DFT results

Crystal; Theory; Energy of reaction (Δ_rE) [eV]
CO2 leaving F2(HO)Si-OCOF; MP2 (PySCF, basis: jun-cc-pV(Q+d)Z); -1.194
H₃Si-OH undergoing exchange with COF₂; MP2 (PySCF); -0.793
the reaction of HF with H2Si in an H-capped Si3O3 ring; ωB97M-V (PySCF); -0.566